DFT results

Mo-doped Σ3 (111)[11̄0] symmetric tilt grain boundary of fcc Cu, in the boundary plane on an Cu site, 1 solute per 0.66 nm² / r²SCAN (remark: this method missed its lab check) / segregation energy from a substitutional site in bulk Cu (negative if bound) 0.04 eV
P at the coincidence interface of Cu(111) with Ta-terminated WC-type TaN(0001), one solute atom per 0.66 nm², matched at 4:3 surface cells, rotated by 30°, TaN strained by -0.6% and -0.6% / RPBE (remark: not checked against measurements; an idealized interface, with no sites tried inside the TaN) / segregation energy from a substitutional site in bulk Cu (negative if bound) (most stable site) -0.76 eV
interfacial Cl in the Cu(111)/N-TiN(111) coincidence interface (N-terminated TiN), substitutional on Cu (0.8 Å from the interface plane, one solute per 0.66 nm²), 4:3 commensurate cells, misorientation 30°, TiN strains -2.4% and -2.4% / r²SCAN (remark: not checked against measurements; an idealized interface, with no sites tried inside the TiN) / segregation energy from a substitutional site in bulk Cu (negative if bound) -0.45 eV
Al at the Cu/β-Si₃N₄ coincidence phase boundary, (111) plane of Cu against (0001) plane of β-Si₃N₄, one impurity atom per 0.50 nm², near-coincidence match of 9:1 surface cells, in-plane rotation 0°, misfit accommodated by straining Si₃N₄ -0.3% and -0.3% / PBEsol (remark: not checked against measurements; an idealized interface, with no sites tried inside the Si3N4) / segregation energy from a substitutional site in bulk Cu (negative if bound) (most stable site) -0.21 eV
S at the Cu(111)/3C-SiC(111) coincidence interface with Si-terminated SiC, one impurity atom per 0.72 nm², near-coincidence match of 13:9 surface cells, in-plane rotation 13.9°, misfit accommodated by straining SiC -1.4% and -1.4% / r²SCAN (remark: not checked against measurements; an idealized interface, with no sites tried inside the SiC) / segregation energy from a substitutional site in bulk Cu (negative if bound) (most stable site) -1.38 eV
Cl at the Cu(111)/N-terminated wurtzite AlN(0001̄) coincidence interface, preferred interstitial site, one solute in every 0.72 nm², 13:9 surface cells coincident, 13.9° twist, AlN lattice strained by -2.2% and -2.2% / r²SCAN (remark: not checked against measurements; an idealized interface, with no sites tried inside the AlN) / segregation energy from a substitutional site in bulk Cu (negative if bound) -1.19 eV
Au at the coincidence boundary between Cu (111) and Ru (0001), occupying the Cu lattice site 1.1 Å from the boundary plane, 0.72 nm² of interface per impurity atom, 13:12 surface cell coincidence, in-plane misorientation 16.1°, Ru slab strained by -2.7% and -2.7% / r²SCAN (remark: not checked against measurements; an idealized interface, with no sites tried inside the Ru) / segregation energy from a substitutional site in bulk Cu (negative if bound) 0.06 eV
indium at the coincidence interface joining the (111) face of copper to the tantalum-terminated (0001) face of trigonal Ta₂N, solute on the most open Cu site, one per 0.72 nm², 13:9 cell match, 13.9° rotation, Ta₂N strain -1.2% and -1.2% / r²SCAN (remark: not checked against measurements; an idealized interface, with no sites tried inside the Ta2N) / segregation energy from a substitutional site in bulk Cu (negative if bound) 0.06 eV